Simulation summary

Formula, Symmetry, Functional, Compression modulus [GPa]
orthorhombic Pr₂CoN₃, Immm, r²SCAN+rVV10, 170